DFT results

| Crystal | Symmetry | System | Functional | Result |
|---|---|---|---|---|
| fluorite-type nickel disilicide | - | spin-orbit: if heavy | r2SCAN | ρ(300 K) for 8 nm × 8 nm wire (r2SCAN, SOC-corrected where applicable) 23.1 μΩ·cm |
| BeKZn<sub>12</sub> | Fm-3c, No. 226 | spin-orbit: if heavy | r2SCAN | ρ(300 K) for 8 nm × 8 nm wire (r2SCAN, SOC-corrected where applicable) 52.5 μΩ·cm |
| CoGa<sub>2</sub>GeNi<sub>2</sub> | Cmcm, No. 63 | - | r2SCAN | ρ(300 K) for 8 nm × 8 nm wire (r2SCAN, SOC-corrected where applicable) 5.9 μΩ·cm; r2SCAN Drude scattering time τ of electrons at 300 K, including any SOC correction 23.9 fs; Ziman resistivity ρ<sub>e</sub>-ph at T = 77 K (r²SCAN plus SOC correction, if any) 1.20 μΩ·cm; r2SCAN plasma energy including any spin-orbit correction 4.95 eV; (1/ρ)(dρ/dT) of the phonon-limited resistivity at 300 K in r2SCAN with any SOC correction 0.368 % per K; resistivity along the most resistive direction divided by that along the least resistive (r²SCAN, any spin-orbit correction included) 13.47 |
| O<sub>7</sub>Sr<sub>9</sub> | P-3m1, No. 164 | spin-orbit: if heavy | r2SCAN | ρ(300 K) for 8 nm × 8 nm wire (r2SCAN, SOC-corrected where applicable) 75.4 μΩ·cm |
| AlBe<sub>15</sub>C<sub>8</sub> | F-43m, No. 216 | spin-orbit: if heavy | r2SCAN | ρ(300 K) for 8 nm × 8 nm wire (r2SCAN, SOC-corrected where applicable) 26.6 μΩ·cm |
| In<sub>7</sub>Pd<sub>9</sub>Se<sub>4</sub> | R-3m, No. 166 | spin-orbit: if heavy | r2SCAN | ρ(300 K) for 8 nm × 8 nm wire (r2SCAN, SOC-corrected where applicable) 129.8 μΩ·cm |
| AlOSc<sub>3</sub> | Pm-3m, No. 221 | spin-orbit: if heavy | r2SCAN | ρ(300 K) for 8 nm × 8 nm wire (r2SCAN, SOC-corrected where applicable) 50.1 μΩ·cm |
| B<sub>8</sub>LiO<sub>4</sub>Sc<sub>7</sub> | P-3m1, No. 164 | spin-orbit: if heavy | r2SCAN | ρ(300 K) for 8 nm × 8 nm wire (r2SCAN, SOC-corrected where applicable) 48.4 μΩ·cm |
| Mg<sub>5</sub>RhY | Cmcm, No. 63 | spin-orbit: if heavy | r2SCAN | ρ(300 K) for 8 nm × 8 nm wire (r2SCAN, SOC-corrected where applicable) 20.4 μΩ·cm |
| C49 titanium disilicide | - | spin-orbit: if heavy | r2SCAN | ρ(300 K) for 8 nm × 8 nm wire (r2SCAN, SOC-corrected where applicable) 31.9 μΩ·cm |
| As<sub>2</sub>CuNbSi<sub>2</sub>Zr | P4/nmm, No. 129 | spin-orbit: if heavy | r2SCAN | ρ(300 K) for 8 nm × 8 nm wire (r2SCAN, SOC-corrected where applicable) 67.6 μΩ·cm |
| PSSc<sub>2</sub> | R-3m, No. 166 | spin-orbit: if heavy | r2SCAN | ρ(300 K) for 8 nm × 8 nm wire (r2SCAN, SOC-corrected where applicable) 31.2 μΩ·cm; density × phonon-limited electrical resistivity at 300 K 51.5 μΩ cm g/cm³ |
| B<sub>2</sub>Rh<sub>3</sub> | R-3c, No. 167 | spin-orbit: if heavy | r2SCAN | ρ(300 K) for 8 nm × 8 nm wire (r2SCAN, SOC-corrected where applicable) 29.5 μΩ·cm |
| CaZn | Pm-3m | spin-orbit: if heavy | r2SCAN | ρ(300 K) for 8 nm × 8 nm wire (r2SCAN, SOC-corrected where applicable) 21.1 μΩ·cm; density × phonon-limited electrical resistivity at 300 K 52.6 μΩ cm g/cm³ |
| Ga<sub>2</sub>LiNb | P4/mmm, No. 123 | spin-orbit: if heavy | r2SCAN | ρ(300 K) for 8 nm × 8 nm wire (r2SCAN, SOC-corrected where applicable) 25.8 μΩ·cm |
| MoRu<sub>3</sub>Si<sub>4</sub> | R3, No. 146 | spin-orbit: if heavy | r2SCAN | ρ(300 K) for 8 nm × 8 nm wire (r2SCAN, SOC-corrected where applicable) 124.9 μΩ·cm |
| AsSc<sub>2</sub>Se | R-3m, No. 166 | spin-orbit: if heavy | r2SCAN | ρ(300 K) for 8 nm × 8 nm wire (r2SCAN, SOC-corrected where applicable) 36.3 μΩ·cm |
| ζ-C<sub>3</sub>V<sub>4</sub> | - | spin-orbit: if heavy | r2SCAN | ρ(300 K) for 8 nm × 8 nm wire (r2SCAN, SOC-corrected where applicable) 41.8 μΩ·cm |
| B<sub>10</sub>N<sub>2</sub>Ti<sub>7</sub> | R-3m, No. 166 | - | r2SCAN | ρ(300 K) for 8 nm × 8 nm wire (r2SCAN, SOC-corrected where applicable) 44.8 μΩ·cm; r2SCAN Drude scattering time τ of electrons at 300 K, including any SOC correction 23.9 fs; Ziman resistivity ρ<sub>e</sub>-ph at T = 77 K (r²SCAN plus SOC correction, if any) 0.94 μΩ·cm; r2SCAN plasma energy including any spin-orbit correction 3.11 eV; temperature coefficient of the phonon-limited resistivity at 300 K 0.492 % per K; resistivity along the most resistive direction divided by that along the least resistive (r²SCAN, any spin-orbit correction included) 1.48 |
| SSc<sub>2</sub>Se | P6<sub>3</sub>/mmc, No. 194 | spin-orbit: if heavy | r2SCAN | ρ(300 K) for 8 nm × 8 nm wire (r2SCAN, SOC-corrected where applicable) 58.4 μΩ·cm |
| N<sub>4</sub>NbTi<sub>3</sub> | P6<sub>3</sub>/mmc, No. 194 | spin-orbit: if heavy | r2SCAN | ρ(300 K) for 8 nm × 8 nm wire (r2SCAN, SOC-corrected where applicable) 55.6 μΩ·cm |
| B<sub>8</sub>O<sub>3</sub>Sc<sub>7</sub> | P-3m1, No. 164 | - | r2SCAN | ρ(300 K) for 8 nm × 8 nm wire (r2SCAN, SOC-corrected where applicable) 41.8 μΩ·cm; r2SCAN Drude scattering time τ of electrons at 300 K, including any SOC correction 18.3 fs; Ziman resistivity ρ<sub>e</sub>-ph at T = 77 K (r²SCAN plus SOC correction, if any) 0.77 μΩ·cm; r2SCAN plasma energy including any spin-orbit correction 3.34 eV; temperature coefficient of the phonon-limited resistivity at 300 K 0.513 % per K; resistivity along the most resistive direction divided by that along the least resistive (r²SCAN, any spin-orbit correction included) 1.58 |
| Al<sub>3</sub>Ti<sub>2</sub>Zn<sub>3</sub> | Pmmm, No. 47 | spin-orbit: if heavy | r2SCAN | ρ(300 K) for 8 nm × 8 nm wire (r2SCAN, SOC-corrected where applicable) 25.4 μΩ·cm |
| SrLa2Si2S2 | R-3m | spin-orbit: if heavy | r2SCAN | ρ(300 K) for 8 nm × 8 nm wire (r2SCAN, SOC-corrected where applicable) 36.8 μΩ·cm |